Simulation summary

crystal, system, theory, remark, result
the gas-phase protolysis IrHF5 + H2 → IrH2F4 + HF, -, transition-state theory with Eckart tunneling on CCSD(T)//ωB97X-D3(BJ), "the same calculation in ωB97M-V missed its lab check on rates; one step's saddle wasn't found in DFT; needs a change of spin, so may be far slower; a far lower saddle may exist; a path in another spin may be far faster; strong spin-orbit coupling is left out; its basis overbinds saddles with such heavy atoms, so the barrier is probably too low", log10 of the high-pressure-limit rate constant (cm³ molecule⁻¹ s⁻¹) at 100 °C for the doublet pathway -34.6; log10 of the high-pressure-limit rate constant (cm³ molecule⁻¹ s⁻¹) at 200 °C for the doublet pathway -30.0; log10 of the high-pressure-limit rate constant (cm³ molecule⁻¹ s⁻¹) at 300 °C for the doublet pathway -26.8; log10 of the high-pressure-limit rate constant (cm³ molecule⁻¹ s⁻¹) at 400 °C for the doublet pathway -24.4
gas-phase ligand-exchange reaction Ti(CH3)Cl3 + SiH(CH3)3 → TiH(CH3)Cl2 + SiCl(CH3)3, -, transition-state theory with Eckart tunneling on r²SCAN-D4//ωB97X-D3(BJ), not checked against measurements, log₁₀ of the second-order rate constant (cm³ molecule⁻¹ s⁻¹) in the infinite-pressure limit at 100 °C -29.3; log₁₀ of the second-order rate constant (cm³ molecule⁻¹ s⁻¹) in the infinite-pressure limit at 200 °C -26.4; log₁₀ of the second-order rate constant (cm³ molecule⁻¹ s⁻¹) in the infinite-pressure limit at 300 °C -24.4; log₁₀ of the second-order rate constant (cm³ molecule⁻¹ s⁻¹) in the infinite-pressure limit at 400 °C -23.0
homogeneous gas reaction SnCl2 + SiCl3 → SnCl + SiCl4 (abstraction route), -, transition-state theory with Eckart tunneling on PBE0-D3(BJ)//ωB97X-D3(BJ), "overstated, as the saddle lies below the reactants", log₁₀ of the second-order rate constant (cm³ molecule⁻¹ s⁻¹) in the infinite-pressure limit at 100 °C -10.6; log₁₀ of the second-order rate constant (cm³ molecule⁻¹ s⁻¹) in the infinite-pressure limit at 200 °C -11.5; log₁₀ of the second-order rate constant (cm³ molecule⁻¹ s⁻¹) in the infinite-pressure limit at 300 °C -12.2; log₁₀ of the second-order rate constant (cm³ molecule⁻¹ s⁻¹) in the infinite-pressure limit at 400 °C -12.6
gas-phase formation of TaH4(CH3O) and CH3OH from TaH3(CH3O)2 and H2 by protonolysis, -, transition-state theory with Eckart tunneling on PW6B95-D3(BJ)//ωB97X-D3(BJ), the same calculation in ωB97M-V missed its lab check on rates, log₁₀ of the second-order rate constant (cm³ molecule⁻¹ s⁻¹) in the infinite-pressure limit at 100 °C -35.5; log₁₀ of the second-order rate constant (cm³ molecule⁻¹ s⁻¹) in the infinite-pressure limit at 200 °C -29.4; log₁₀ of the second-order rate constant (cm³ molecule⁻¹ s⁻¹) in the infinite-pressure limit at 300 °C -25.9; log₁₀ of the second-order rate constant (cm³ molecule⁻¹ s⁻¹) in the infinite-pressure limit at 400 °C -23.6
gas-phase reaction CoCp2 + SiCl(OSiH3)3 → CoCpCl + Si(OSiH3)3(cyclo[CHCHCHCHCH]), second reactant: a molecular model of a chloride; surface modeled: silica, transition-state theory with Eckart tunneling on PW6B95-D3(BJ)//ωB97X-D3(BJ), "not checked against measurements; needs a change of spin, so may be far slower; another path, which needs no crossing of spins, may set the rate", quartet-channel log₁₀[k_HPL/(cm³ molecule⁻¹ s⁻¹)] at 100 °C -34.3; quartet-channel log₁₀[k_HPL/(cm³ molecule⁻¹ s⁻¹)] at 200 °C -30.4; quartet-channel log₁₀[k_HPL/(cm³ molecule⁻¹ s⁻¹)] at 300 °C -27.9; quartet-channel log₁₀[k_HPL/(cm³ molecule⁻¹ s⁻¹)] at 400 °C -26.0
gas-phase ligand-exchange reaction Ta(CH3O)5 + SiH2Cl2 → Ta(CH3O)4Cl + SiH2ClOCH3, -, transition-state theory with Eckart tunneling on PW6B95-D3(BJ)//ωB97X-D3(BJ), "not checked against measurements; overstated, as the saddle lies below the reactants", log₁₀ of the second-order rate constant (cm³ molecule⁻¹ s⁻¹) in the infinite-pressure limit at 100 °C -11.7; log₁₀ of the second-order rate constant (cm³ molecule⁻¹ s⁻¹) in the infinite-pressure limit at 200 °C -12.7; log₁₀ of the second-order rate constant (cm³ molecule⁻¹ s⁻¹) in the infinite-pressure limit at 300 °C -13.3; log₁₀ of the second-order rate constant (cm³ molecule⁻¹ s⁻¹) in the infinite-pressure limit at 400 °C -13.7
gas-phase ligand-exchange reaction HfCl4 + BBr3 → HfBrCl3 + BBr2Cl, -, transition-state theory with Eckart tunneling on ωB97M-V//ωB97X-D3(BJ), not checked against measurements, log₁₀ of the second-order rate constant (cm³ molecule⁻¹ s⁻¹) in the infinite-pressure limit at 100 °C -16.0; log₁₀ of the second-order rate constant (cm³ molecule⁻¹ s⁻¹) in the infinite-pressure limit at 200 °C -15.8; log₁₀ of the second-order rate constant (cm³ molecule⁻¹ s⁻¹) in the infinite-pressure limit at 300 °C -15.6; log₁₀ of the second-order rate constant (cm³ molecule⁻¹ s⁻¹) in the infinite-pressure limit at 400 °C -15.5
gas-phase reaction of Al(CH3CH(CH3)O)(CH3O)(CH3) with CH3OH to form Al(CH3CH(CH3)O)(CH3O)2 and CH4, -, transition-state theory with Eckart tunneling on ωB97M-V//ωB97X-D3(BJ), "this method missed its lab check on rates; overstated, as the saddle lies below the reactants", log₁₀ of the second-order rate constant (cm³ molecule⁻¹ s⁻¹) in the infinite-pressure limit at 100 °C -13.7; log₁₀ of the second-order rate constant (cm³ molecule⁻¹ s⁻¹) in the infinite-pressure limit at 200 °C -13.9; log₁₀ of the second-order rate constant (cm³ molecule⁻¹ s⁻¹) in the infinite-pressure limit at 300 °C -14.1; log₁₀ of the second-order rate constant (cm³ molecule⁻¹ s⁻¹) in the infinite-pressure limit at 400 °C -14.2
"gas-phase protolysis of the Ru–Cp bond in Ru(C2H5)Cp(CO)2 by CH3CH2OH, giving Ru(CH3CH2O)(C2H5)(CO)2 + CpH", -, transition-state theory with Eckart tunneling on ωB97M-V//ωB97X-D3(BJ), this method missed its lab check on rates, log₁₀ of the second-order rate constant (cm³ molecule⁻¹ s⁻¹) in the infinite-pressure limit at 100 °C -34.3; log₁₀ of the second-order rate constant (cm³ molecule⁻¹ s⁻¹) in the infinite-pressure limit at 200 °C -30.2; log₁₀ of the second-order rate constant (cm³ molecule⁻¹ s⁻¹) in the infinite-pressure limit at 300 °C -27.6; log₁₀ of the second-order rate constant (cm³ molecule⁻¹ s⁻¹) in the infinite-pressure limit at 400 °C -25.7
formation of RuHCl2I(CO)2 from RuCl2(CO)2 and HI by gas-phase oxidative addition, -, transition-state theory with Eckart tunneling on CCSD(T)//ωB97X-D3(BJ), "the same calculation in ωB97M-V missed its lab check on rates; one step's saddle wasn't found in DFT; may be far slower at low pressure; its basis overbinds saddles with such heavy atoms, so the barrier is probably too low", log₁₀ of the second-order rate constant (cm³ molecule⁻¹ s⁻¹) in the infinite-pressure limit at 100 °C -21.0; log₁₀ of the second-order rate constant (cm³ molecule⁻¹ s⁻¹) in the infinite-pressure limit at 200 °C -19.3; log₁₀ of the second-order rate constant (cm³ molecule⁻¹ s⁻¹) in the infinite-pressure limit at 300 °C -18.2; log₁₀ of the second-order rate constant (cm³ molecule⁻¹ s⁻¹) in the infinite-pressure limit at 400 °C -17.3
formation of PtH(CH3)2Br(CO)2 from Pt(CH3)2(CO)2 and HBr by gas-phase oxidative addition, -, transition-state theory with Eckart tunneling on CCSD(T)//ωB97X-D3(BJ), "the same calculation in ωB97M-V missed its lab check on rates; may be far slower at low pressure; its basis overbinds saddles with such heavy atoms, so the barrier is probably too low", log₁₀ of the second-order rate constant (cm³ molecule⁻¹ s⁻¹) in the infinite-pressure limit at 100 °C -27.8; log₁₀ of the second-order rate constant (cm³ molecule⁻¹ s⁻¹) in the infinite-pressure limit at 200 °C -24.7; log₁₀ of the second-order rate constant (cm³ molecule⁻¹ s⁻¹) in the infinite-pressure limit at 300 °C -22.7; log₁₀ of the second-order rate constant (cm³ molecule⁻¹ s⁻¹) in the infinite-pressure limit at 400 °C -21.2
the gas-phase protolysis HfI4 + HN(CH3)2 → Hf(N(CH3)2)I3 + HI, -, transition-state theory with Eckart tunneling on ωB97M-V//ωB97X-D3(BJ), this method missed its lab check on rates, log₁₀ of the second-order rate constant (cm³ molecule⁻¹ s⁻¹) in the infinite-pressure limit at 100 °C -20.8; log₁₀ of the second-order rate constant (cm³ molecule⁻¹ s⁻¹) in the infinite-pressure limit at 200 °C -19.3; log₁₀ of the second-order rate constant (cm³ molecule⁻¹ s⁻¹) in the infinite-pressure limit at 300 °C -18.3; log₁₀ of the second-order rate constant (cm³ molecule⁻¹ s⁻¹) in the infinite-pressure limit at 400 °C -17.6
gas-phase reaction Hf(CH3O)(MeCp)2(CH3) + cyclo[CH2SiH2CH2SiH2] → Hf(CH2SiH2CH2SiH2OCH3)(MeCp)2(CH3), second reactant: a molecular model of a carbosilane ring of two Si; surface modeled: a low-k organosilicate, transition-state theory with Eckart tunneling on r²SCAN-D4//ωB97X-D3(BJ), "not checked against measurements; part of the path wasn't followed, so the barrier may be higher", log₁₀ of the second-order rate constant (cm³ molecule⁻¹ s⁻¹) in the infinite-pressure limit at 100 °C -30.0; log₁₀ of the second-order rate constant (cm³ molecule⁻¹ s⁻¹) in the infinite-pressure limit at 200 °C -27.4; log₁₀ of the second-order rate constant (cm³ molecule⁻¹ s⁻¹) in the infinite-pressure limit at 300 °C -25.7; log₁₀ of the second-order rate constant (cm³ molecule⁻¹ s⁻¹) in the infinite-pressure limit at 400 °C -24.4
insertion HfF4(g) + SiF2(g) → Hf(SiF3)F3(g), -, transition-state theory with Eckart tunneling on ωB97M-V//ωB97X-D3(BJ), "this method missed its lab check on rates; a lower saddle may exist; part of the path wasn't followed, so the barrier may be higher; a far lower saddle may exist; overstated, as the saddle lies below the reactants; may be far slower at low pressure; another path may be far faster", log₁₀ of the second-order rate constant (cm³ molecule⁻¹ s⁻¹) in the infinite-pressure limit at 100 °C -12.9; log₁₀ of the second-order rate constant (cm³ molecule⁻¹ s⁻¹) in the infinite-pressure limit at 200 °C -13.0; log₁₀ of the second-order rate constant (cm³ molecule⁻¹ s⁻¹) in the infinite-pressure limit at 300 °C -13.1; log₁₀ of the second-order rate constant (cm³ molecule⁻¹ s⁻¹) in the infinite-pressure limit at 400 °C -13.1
gas-phase abstraction from SiCl(CH3)3 by atomic chlorine to form SiCl(CH2)(CH3)2 and HCl, -, transition-state theory with Eckart tunneling on r²SCAN-D4//ωB97X-D3(BJ), -, log₁₀ of the second-order rate constant (cm³ molecule⁻¹ s⁻¹) in the infinite-pressure limit at 100 °C -9.4; log₁₀ of the second-order rate constant (cm³ molecule⁻¹ s⁻¹) in the infinite-pressure limit at 200 °C -9.3; log₁₀ of the second-order rate constant (cm³ molecule⁻¹ s⁻¹) in the infinite-pressure limit at 300 °C -9.3; log₁₀ of the second-order rate constant (cm³ molecule⁻¹ s⁻¹) in the infinite-pressure limit at 400 °C -9.3
"gas-phase abstraction by OH from Ir(EtCp)(CO)2, giving Ir(cyclo[C(CH2CH2)CHCHCHCH])(CO)2 and H2O", -, transition-state theory with Eckart tunneling on ωB97M-V//ωB97X-D3(BJ), not checked against measurements, log₁₀ of the second-order rate constant (cm³ molecule⁻¹ s⁻¹) in the infinite-pressure limit at 100 °C -13.0; log₁₀ of the second-order rate constant (cm³ molecule⁻¹ s⁻¹) in the infinite-pressure limit at 200 °C -13.1; log₁₀ of the second-order rate constant (cm³ molecule⁻¹ s⁻¹) in the infinite-pressure limit at 300 °C -13.1; log₁₀ of the second-order rate constant (cm³ molecule⁻¹ s⁻¹) in the infinite-pressure limit at 400 °C -13.1
the gas-phase protolysis Ir(acac)(cod) + (CH3)2NNH2 → Ir(CH3N(CH3)NH)(cod) + Hacac, "Hacac: acetylacetone (enol), acac: acetylacetonate, cod: 1,5-cyclooctadiene", transition-state theory with Eckart tunneling on PW6B95-D3(BJ)//ωB97X-D3(BJ), the same calculation in ωB97M-V missed its lab check on rates, log₁₀ of the second-order rate constant (cm³ molecule⁻¹ s⁻¹) in the infinite-pressure limit at 100 °C -26.8; log₁₀ of the second-order rate constant (cm³ molecule⁻¹ s⁻¹) in the infinite-pressure limit at 200 °C -24.5; log₁₀ of the second-order rate constant (cm³ molecule⁻¹ s⁻¹) in the infinite-pressure limit at 300 °C -23.0; log₁₀ of the second-order rate constant (cm³ molecule⁻¹ s⁻¹) in the infinite-pressure limit at 400 °C -21.9
gas-phase reaction MoO2(acac)2 + C6H5OH → MoO(OC6H5)(acac)2(OH), "second reactant: a molecular model of a phenolic hydroxyl; surface modeled: an oxidised carbon mask, or a resist; acac: acetylacetonate", transition-state theory with Eckart tunneling on PBE0-D3(BJ)//ωB97X-D3(BJ), not checked against measurements, log₁₀ of the second-order rate constant (cm³ molecule⁻¹ s⁻¹) in the infinite-pressure limit at 100 °C -28.5; log₁₀ of the second-order rate constant (cm³ molecule⁻¹ s⁻¹) in the infinite-pressure limit at 200 °C -26.2; log₁₀ of the second-order rate constant (cm³ molecule⁻¹ s⁻¹) in the infinite-pressure limit at 300 °C -24.6; log₁₀ of the second-order rate constant (cm³ molecule⁻¹ s⁻¹) in the infinite-pressure limit at 400 °C -23.4
gas-phase formation of GeF4 and HCl from GeClF3 and HF by protonolysis, -, transition-state theory with Eckart tunneling on PBE0-D3(BJ)//ωB97X-D3(BJ), the same calculation in ωB97M-V missed its lab check on rates, log₁₀ of the second-order rate constant (cm³ molecule⁻¹ s⁻¹) in the infinite-pressure limit at 100 °C -25.5; log₁₀ of the second-order rate constant (cm³ molecule⁻¹ s⁻¹) in the infinite-pressure limit at 200 °C -22.9; log₁₀ of the second-order rate constant (cm³ molecule⁻¹ s⁻¹) in the infinite-pressure limit at 300 °C -21.1; log₁₀ of the second-order rate constant (cm³ molecule⁻¹ s⁻¹) in the infinite-pressure limit at 400 °C -19.9
gas-phase ligand-exchange reaction Co(CH2CHCH2)(CO)3 + Al(C2H5)3 → Co(C2H5)(CO)3 + Al(CH2CHCH2)(C2H5)2, -, transition-state theory with Eckart tunneling on PW6B95-D3(BJ)//ωB97X-D3(BJ), not checked against measurements; a lower saddle may exist, log₁₀ of the second-order rate constant (cm³ molecule⁻¹ s⁻¹) in the infinite-pressure limit at 100 °C -23.4; log₁₀ of the second-order rate constant (cm³ molecule⁻¹ s⁻¹) in the infinite-pressure limit at 200 °C -21.9; log₁₀ of the second-order rate constant (cm³ molecule⁻¹ s⁻¹) in the infinite-pressure limit at 300 °C -20.9; log₁₀ of the second-order rate constant (cm³ molecule⁻¹ s⁻¹) in the infinite-pressure limit at 400 °C -20.2
the gas-phase insertion SiH(CH3)3 + SiF2 → CH3SiH(CH3)SiF2CH3, -, transition-state theory with Eckart tunneling on PBE0-D3(BJ)//ωB97X-D3(BJ), the same calculation in ωB97M-V missed its lab check on rates; may be far slower at low pressure, log₁₀ of the second-order rate constant (cm³ molecule⁻¹ s⁻¹) in the infinite-pressure limit at 100 °C -30.1; log₁₀ of the second-order rate constant (cm³ molecule⁻¹ s⁻¹) in the infinite-pressure limit at 200 °C -26.8; log₁₀ of the second-order rate constant (cm³ molecule⁻¹ s⁻¹) in the infinite-pressure limit at 300 °C -24.7; log₁₀ of the second-order rate constant (cm³ molecule⁻¹ s⁻¹) in the infinite-pressure limit at 400 °C -23.2
gas-phase insertion Ti(N(CH3)2)2Cl2 + SiF2 → Ti(N(CH3)2)2(SiClF2)Cl, -, transition-state theory with Eckart tunneling on ωB97M-V//ωB97X-D3(BJ), "this method missed its lab check on rates; a lower saddle may exist; overstated, as the saddle lies below the reactants; may be far slower at low pressure", log₁₀ of the second-order rate constant (cm³ molecule⁻¹ s⁻¹) in the infinite-pressure limit at 100 °C -13.5; log₁₀ of the second-order rate constant (cm³ molecule⁻¹ s⁻¹) in the infinite-pressure limit at 200 °C -13.9; log₁₀ of the second-order rate constant (cm³ molecule⁻¹ s⁻¹) in the infinite-pressure limit at 300 °C -14.1; log₁₀ of the second-order rate constant (cm³ molecule⁻¹ s⁻¹) in the infinite-pressure limit at 400 °C -14.2
gas-phase reaction HfCpCl3 + Si(NH2)(OSiH3)3 → Hf(NHSi(OSiH3)3)CpCl2 + HCl, second reactant: a molecular model of an amino group on oxide; surface modeled: silicon oxynitride, transition-state theory with Eckart tunneling on r²SCAN-D4//ωB97X-D3(BJ), "not checked against measurements; another of the model's groups binds in the highest saddle, which may lie too low", log₁₀ of the second-order rate constant (cm³ molecule⁻¹ s⁻¹) in the infinite-pressure limit at 100 °C -24.6; log₁₀ of the second-order rate constant (cm³ molecule⁻¹ s⁻¹) in the infinite-pressure limit at 200 °C -23.4; log₁₀ of the second-order rate constant (cm³ molecule⁻¹ s⁻¹) in the infinite-pressure limit at 300 °C -22.6; log₁₀ of the second-order rate constant (cm³ molecule⁻¹ s⁻¹) in the infinite-pressure limit at 400 °C -22.0
gas-phase oxygen atom transfer reaction Ru(CO)3 + N2O → RuO(CO)3 + N2, -, transition-state theory with Eckart tunneling on PBE0-D3(BJ)//ωB97X-D3(BJ), "the same calculation in ωB97M-V missed its lab check on rates; spin-contaminated; overstated, as the saddle lies below the reactants; a far lower saddle may exist", log₁₀ of the second-order rate constant (cm³ molecule⁻¹ s⁻¹) in the infinite-pressure limit at 100 °C -16.5; log₁₀ of the second-order rate constant (cm³ molecule⁻¹ s⁻¹) in the infinite-pressure limit at 200 °C -15.9; log₁₀ of the second-order rate constant (cm³ molecule⁻¹ s⁻¹) in the infinite-pressure limit at 300 °C -15.5; log₁₀ of the second-order rate constant (cm³ molecule⁻¹ s⁻¹) in the infinite-pressure limit at 400 °C -15.2